DFT results

| Compound | Space group | System | Functional | Result |
|---|---|---|---|---|
| HfTi3O8 | P2/c | ordered P2/c structure with 50% unlike-atom pairs | GGA-PBEsol | density 5.201 g/cm3; mean nearest-neighbour (NN) spacing 1.938 Å; a-axis lattice constant 5.402 Å; unit cell dimension b 10.82 Å; unit-cell parameter c 5.613 Å; lattice angle β of the conventional cell 118.9 deg |
| Pb2SeTe | P-4m2 | - | GGA-PBE | density 5.757 g/cm3; mean nearest-neighbour (NN) spacing 3.033 Å; a-axis lattice constant 5.028 Å; unit-cell parameter c 7.084 Å; mean Pb-site bond distance (CN = 4) 3.078 Å |